Ba2VN3 (space group Cmce); r²SCAN; ρ: 5.51 g/cm^3; energy relative to competing phases: -183 meV/atom; cohesive energy (E_coh): 5.15 eV/atom
PbCl2F2 (space group I4/mmm); r2SCAN+rVV10; ρ: 4.06 g/cm^3; energy relative to competing phases: 124 meV/atom; cohesive energy (E_coh): 3.02 eV/atom
PtBe (space group P4/mmm); PBE; ρ: 14.66 g/cm^3; energy relative to competing phases: -173 meV/atom; cohesive energy (E_coh): 5.37 eV/atom; DOS(EF): 0.22 per eV per atom
Ca2Ni3O8 (space group C2/m); r2SCAN+U; ρ: 4.44 g/cm^3; energy relative to competing phases: 22 meV/atom
PaC (protactinium monocarbide) (space group Fm-3m); r2SCAN+rVV10; ρ: 12.37 g/cm^3; energy relative to competing phases: -52 meV/atom; cohesive energy (E_coh): 7.87 eV/atom; DOS(EF): 0.76 per eV per atom
BaPtSi (space group P2_13); r²SCAN; ρ: 8.05 g/cm^3; energy relative to competing phases: -172 meV/atom; cohesive energy (E_coh): 5.20 eV/atom; DOS(EF): 0.21 per eV per atom
CsLaCu2Sb2 (space group P-3m1); r²SCAN; ρ: 6.00 g/cm^3; energy relative to competing phases: 18 meV/atom; cohesive energy (E_coh): 3.61 eV/atom; DOS(EF): 0.14 per eV per atom
TlAcTe2 (space group Fm-3m); r2SCAN+rVV10; ρ: 8.60 g/cm^3; energy relative to competing phases: 85 meV/atom; cohesive energy (E_coh): 4.07 eV/atom
CsAs4O6Cl (space group P6/mmm); vdW-DF3-opt2; ρ: 4.09 g/cm^3; energy relative to competing phases: -22 meV/atom
CaMg2Pt (space group Cmcm); r²SCAN; ρ: 5.20 g/cm^3; energy relative to competing phases: -9 meV/atom; cohesive energy (E_coh): 3.47 eV/atom; DOS(EF): 0.55 per eV per atom
Ra2ZnP2 (space group Ibam); r2SCAN+rVV10; ρ: 6.36 g/cm^3; energy relative to competing phases: -47 meV/atom; cohesive energy (E_coh): 3.41 eV/atom
BiCd2O2(PO4) (space group Cc); r²SCAN; ρ: 6.70 g/cm^3; energy relative to competing phases: -22 meV/atom; cohesive energy (E_coh): 4.29 eV/atom